Computed values

r2SCAN gives CsAgTe (Pnma) a me* of 0.15 m_e.
r²SCAN+rVV10 gives NaBi(IO3)4 (P21212) a minimum optical phonon frequency at q = 0 of 43 cm-1, a highest Γ-point phonon frequency including LO–TO splitting of 809 cm-1 and a smallest eigenvalue of the total (electronic + ionic) static dielectric tensor of 13.81.
r²SCAN+rVV10 gives CaP2Br2 (P2_1) a total magnetic moment per atom of 0.00 Bohr magnetons per atom.
r2SCAN gives Re2RuB (Cmcm) a heat of formation of -0.18 eV atom⁻¹.
r²SCAN, of the electrons alone, at long wavelengths predicts that Sr7Cl2F12 (P-6) has an optical index n of 1.568 and an optical anisotropy Δn of 0.005.
derived from G₀W₀@r²SCAN gives Ge2TeSe (P6_3mc) a bandgap calculated with G0W0 of 0.39 eV.
the Bethe-Salpeter equation (on r²SCAN's bands) predicts that BaSeO3 (barium selenite) (P2_1/m) has a BSE binding energy of the lowest singlet exciton of 1.055 eV, a splitting between the lowest singlet and the lowest bright exciton of 0.000 meV, a total oscillator strength density of the lowest-lying bright exciton of 0.75 per nm³, an oscillator strength of the first bright exciton along its strongest polarization direction of 2.3 per nm³ and a singlet–triplet exchange splitting of the lowest exciton of 870.3 meV.
DD-RSH-CAM predicts that TlSmSe2 (R-3m) (remark: 4f levels left out) has a computed DD-RSH-CAM minimum direct gap minus fundamental gap of 0.83 eV.
r²SCAN+rVV10 predicts that In4TeSe5 (Pm) has a me* of 0.13 m_e.
r²SCAN+rVV10 gives TaTeSe (P3m1) a total magnetic moment per atom of 0.00 Bohr magnetons per atom.
r2SCAN gives CsNi3HgSe2 (R-3m) a mean atomic volume of 25.5 Å3/atom.
r²SCAN+rVV10, from the Fermi surface gives CaAu4Zn2 (I4/mmm) a directionally averaged Drude plasma energy of 5.56 eV.